First-principles data

Crystal  Symmetry  System  Method  Remark  Result
monoclinic HfO2  -  nitrogen interstitial paired with the nitrogen interstitial, charge +1, spin 1/2, about C1 symmetry, nucleus: O with 1 N at 1.44 Å and 3 Hf at 2.13 to 2.33 Å, 2.17 Å from the atom with the most spin  HSE06  this charge is never the stable one  Fermi contact hyperfine coupling a_iso of ¹⁷O -11.9 MHz; b(¹⁷O) in A∥ = a + 2b -19.8 MHz; ¹⁷O NQCC -12.4 MHz; quadrupolar asymmetry parameter ηQ 0.15; Voronoi atomic spin population ρ 0.094 electrons; s-orbital spin population in the atom's PAW sphere 0.002 electrons
underdense amorphous InGaZnO4 of density 5.24 g/cm³  -  O atom (bonded to 2 Ga and 1 Zn; 2.60 Å from the defect) at interstitial H (charge -1; as H on metal; nearest metals Ga at 1.6 Å, Zn at 1.8 Å, Ga at 3.0 Å, Zn at 3.2 Å and Ga at 3.3 Å)  r²SCAN  such values missed their lab check; a learned potential made the glass; usually not the lowest form at this charge  electric quadrupole coupling constant C_Q of the O-17 nucleus -4.00 MHz; ηQ 0.65
In-Ga-Zn oxide (amorphous, 2:1:1 metal atomic ratio)  -  O atom (neighbours Ga at 1.93 Å (which has 4 O), In at 2.16 Å (5 O), In at 2.25 Å (6 O), In at 2.38 Å (4 O); 2.67 Å from the defect) at an O vacancy (charge +1; the missing O was bonded to 3 In and 1 Zn; nearest metals In at 1.4 Å, In at 2.5 Å, In at 2.6 Å, Zn at 2.6 Å and Zn at 3.6 Å)  r²SCAN  not checked against measurements; a learned potential made the glass; it may ionize in a larger cell; this form is never the stable one in HSE06  A_iso(¹⁷O) -106 MHz; oxygen-17 principal hyperfine parameter A of smallest magnitude -97.0 MHz; ¹⁷O hyperfine coupling Ayy (intermediate-magnitude principal value) -98.0 MHz; principal ¹⁷O hyperfine coupling constant of largest magnitude -122 MHz
orthorhombic BaPtIn2  No. 63  r2SCAN-relaxed structure, a < c < b  r²SCAN  -  ballistic conductance per unit area across the (001) plane 0.368 ×10¹⁵ S/m²; ballistic conductance per unit area across the (100) plane 0.349 ×10¹⁵ S/m²; ballistic conductance per unit area across the (010) plane 0.308 ×10¹⁵ S/m²; ballistic conductance per unit area across the (110) plane 0.340 ×10¹⁵ S/m²; ballistic conductance per unit area across the (101) plane 0.345 ×10¹⁵ S/m²; ballistic conductance per unit area across the (011) plane 0.370 ×10¹⁵ S/m²